Calculated properties

Al3Sc in Pm-3m, Zr migration by the vacancy mechanism, starting from Zr on Al's site and a vacancy of Al, whose lowest pair has Zr moved to Sc's site | PBEsol on r²SCAN geometries (remark: not checked against measurements; an upper bound; activation energies built on it missed their lab check) | migration energy for three-dimensional diffusion 1.53 eV | maximum saddle-point energy of the dopant-moving jumps, with the lowest dopant–vacancy pair as zero 0.83 eV
diffusion of the pair of substitutional O and a vacancy on N sites along the (10-12) twin boundary in WC-type TaN | r²SCAN (remark: not checked against measurements; not relaxed in its magnetic state) | energy barrier to migration along [1-210] 3.53 eV | lowest-direction migration energy relative to bulk -0.55 eV | migration barrier in the easiest direction minus the bulk's, plus the segregation energy -3.66 eV
Os in P63/mmc, Re migration by the vacancy mechanism, on Os's site, paired with a vacancy of Os | optB86b-vdW on r²SCAN geometries (remark: not checked against measurements) | in-plane migration barrier, (001) plane 3.11 eV | upper bound on the 3D migration barrier 3.23 eV | maximum saddle-point energy of the dopant-moving jumps, with the lowest dopant–vacancy pair as zero 3.01 eV | solute–vacancy binding energy (positive = attractive) -0.03 eV
hexagonal gallium nitride, interstitial molybdenum ($\mathrm{Mo_{i}}$) diffusion, path: the lowest for long-range travel within one plane, charge +2 | HSE06 (remark: a loosely converged saddle; not checked against measurements) | migration energy 1.54 eV
Ta$_{5}$N$_{6}$ in P6$_{3}$/mcm, interstitial osmium ($\mathrm{Os_{i}}$) diffusion | r²SCAN (remark: not checked against measurements; the ideal crystal is unstable in this method; may be a little too low, as the path may rely on the cell's periodic images) | in-plane migration barrier, (001) plane 3.12 eV | upper bound on the 3D migration barrier 4.43 eV | highest saddle-point energy along the Os diffusion path relative to bulk Os 8.67 eV
TiSi2 in Fddd, Be migration by the interstitial mechanism, axes a < b < c | RPBE on r²SCAN geometries (remark: not checked against measurements) | activation energy for migration in the [110] direction 1.33 eV | migration energy for three-dimensional diffusion 1.54 eV | highest saddle-point energy along the Be diffusion path relative to bulk Be 2.24 eV
tetragonal rutile tin dioxide, interstitial manganese ($\mathrm{Mn_{i}}$) diffusion, path: the lowest for long-range travel along one line, charge +2 | HSE06 (remark: not checked against measurements) | migration energy 0.16 eV | activation volume for migration (positive when the barrier increases with pressure) 0.5 Å³
rock salt magnesium oxide, interstitial palladium ($\mathrm{Pd_{i}}$) diffusion, path: the lowest for long-range travel, charge 0 | GGA-PBEsol (remark: not checked against measurements) | migration energy 0.39 eV | activation volume for migration (positive when the barrier increases with pressure) 0.4 Å³ | strain derivative of the migration barrier for biaxial strain in the (001) plane (tensile positive), minimum over orientations -36 meV/% | strain derivative of the migration barrier for biaxial strain in the (001) plane (tensile positive), maximum over orientations 56 meV/% | minimum strain derivative of the migration barrier over orientations, uniaxial stress along [110] (tensile strain positive) -29 meV/% | upper limit over orientations of the slope of hopping barrier versus tensile strain, uniaxial loading along [110] 46 meV/%
diffusion of the substitutional P–V_Al complex along the [1-10]-axis Σ3 (111) symmetric tilt grain boundary of IrAl (CsCl type) | RPBE (remark: not checked against measurements) | energy barrier to migration along [1-10] 1.57 eV | energy barrier to migration along [11-2] 1.57 eV | lowest-direction migration energy relative to bulk -0.75 eV | migration barrier in the easiest direction minus the bulk's, plus the segregation energy -1.22 eV
Ni$_{2}$Si (dinickel silicide) in Pnma, vacancy-mediated tungsten diffusion, Ni sublattice, paired with V_Ni, lattice parameters b < a < c | optB86b-vdW on r²SCAN geometries (remark: not checked against measurements; activation energies built on it missed their lab check) | activation energy for migration in the [010] direction 1.77 eV | upper bound on the 3D migration barrier 2.37 eV | maximum saddle-point energy of the dopant-moving jumps, with the lowest dopant–vacancy pair as zero 1.69 eV
MoN in Pnma, Be migration by the vacancy mechanism, on Mo's site, paired with a vacancy of Mo, axes b < c < a | optB86b-vdW on r²SCAN geometries (remark: not checked against measurements; the perfect host can distort, which makes this less sure; a structure wasn't relaxed in its final electronic state; activation energies built on it missed their lab check) | activation energy for migration in the [010] direction 3.17 eV | upper bound on the 3D migration barrier 3.45 eV | maximum saddle-point energy of the dopant-moving jumps, with the lowest dopant–vacancy pair as zero 3.17 eV
Ta$_{4}$N$_{3}$ in I4/mmm, interstitial magnesium ($\mathrm{Mg_{i}}$) diffusion, rock-salt (B1) derivative with ordered vacancies | optB86b-vdW on r²SCAN geometries (remark: not checked against measurements) | in-plane migration barrier, (001) plane 2.57 eV | upper bound on the 3D migration barrier 3.04 eV | highest saddle-point energy along the Mg diffusion path relative to bulk Mg 10.20 eV